DFT results

Q: What does r²SCAN+rVV10 give for a surface O atom (bonded to Si, and to Si of the adsorbate; 0.1 Å above the adsorbate-free surface's top heavy atom) beside the adsorbed product of the step O-SiH2(NEt2)* + H → O-SiH(NEt2)* + H2 (earlier: SiH2(NEt2)2 binds at O-H and loses NEt2 as HNEt2) on α-cristobalite SiO2(101) slab with single (Q3) silanols at a coverage of 4.9 nm⁻² (coverage 0.61 × 10¹⁴ cm⁻²) (remark: the product may have lower forms)?
A: The d(O–Si) is 1.62 Å and the bond length between surface O and adsorbate Si is 1.64 Å.